Computed values

DFT (r2SCAN) gives the As_Ga defect near the Al₂O₃/In₀.₅Ga₀.₅As(001) interface with cation termination (6.5 Å into the In0.5Ga0.5As from interface 1, the upper cation-terminated (001) face of In0.5Ga0.5As against Al2O3, at a site bonded to 4 As, Fermi level at the VBM of In0.5Ga0.5As, against grey As and α-Ga) (remark: one site in one model; not checked against measurements) a formation energy (charge +1) of 1.90 eV and a formation energy (charge 0) of 2.07 eV. rev-vdW-DF2//r2SCAN+rVV10 predicts that the reaction Y* + SnCl4(g) → [1 Sn in Y's place, with 1 Cl adsorbed]* + YCl3(g) at a top Y atom (originally bonded to 5 O) on clean Y₂O₃(111) slab with the bixbyite structure (1.94 nm² supercell) (remark: not checked against measurements) has a reaction energy of the conversion of -0.38 eV.